Simulation summary

Task: estimate the r²SCAN result for monoclinic ordered Sc$_{0.5}$In$_{0.5}$N (space group C2/m).
Answer: calculated smallest direct gap 1.849 eV

Task: estimate the r²SCAN+rVV10 result for a sheet of MoSSe (space group P63mc) (4 layers) (remark: doubtful).
Answer: electron affinity 3.70 eV

Task: estimate the HSEsol result for 4H-ZnS (space group P63mc).
Answer: calculated band gap 3.15 eV
In experiments on it, the band gap is 3.85 eV (4H).

Task: estimate the LDA result for the (001) face of orthorhombic scandium gallium oxide (ScGaO$_3$) (space group Pnma) (film thickness 5.0 Å).
Answer: calculated band gap 2.85 eV

Task: estimate the LDA result for Co5Ag2 (space group C2/m).
Answer: calculated band gap 0.00 eV

Task: estimate the GGA-PBE result for a neutral gallium-on-phosphorus antisite in rhombohedral GaAlNP (space group R3m) (supercell of 28 atoms) (remark: doubtful: the moment doesn't fit the electron count, so bands are partly filled on this k-mesh).
Answer: calculated gap between filled and empty levels 0.000 eV

Q: What does GGA-PBEsol give for the (110) face of tetragonal barium tungsten oxide (BaWO$_4$) (space group I4$_1$/amd) (film thickness 11.3 Å)?
A: The electron affinity is 2.94 eV.

Task: estimate the GGA-PBE result for the (010) face of monoclinic Ge$_2$Sc$_2$Se$_2$Te$_3$ (space group Cm) (film thickness 8.5 Å).
Answer: electron affinity 3.75 eV

Q: What does GGA-PBEsol give for tetragonal LaSiGeTaO$_8$ (space group I$\bar{4}$m2)?
A: The calculated band gap is 3.06 eV.

Q: What does GGA-PBEsol give for the (100) surface of ZrPtGe2 (space group Pmn21) (4.1 Å film)?
A: The surface energy is 1.30 J/m2.

Q: What does GGA-PBEsol give for an isolated sheet of Mo$_2$S$_2$SeTe (remark: doubtful)?
A: The electron affinity is 3.50 eV.

Q: What does WC give for tetragonal bismuth niobium oxide (BiNbO$_4$) (space group I4$_1$/amd)?
A: The calculated band gap is 2.67 eV.
As measured, BiNbO4 (phase not stated) has a band gap of 3.5 eV.

Task: estimate the GGA-PBEsol result for the (110) face of monoclinic Si (space group C2/m) (H-passivated thin film, t = 6.5 Å).
Answer: surface energy relative to the bulk and H2 molecules 0.140 J/m²

Q: What does HSE06 give for the (11$\bar{2}$0) face of rhombohedral TlGaPAs (space group R3m) (film thickness 6.2 Å)?
A: The ionization potential is 5.35 eV.

Task: estimate the GGA-PBE result for a neutral C vacancy (next to 2 Hf and 4 Ta) in HfTa3C4 (space group Pm-3m) (32-atom cell).
Answer: density of states within about 0.4 eV of the Fermi level 0.311 states/eV per atom

Q: What does TPSS give for rhombohedral bismuth antimonide (BiSb) (space group R3m) (remark: doubtful: the gap is so narrow that the bands may be crossed or inverted)?
A: The calculated smallest direct gap is 0.395 eV.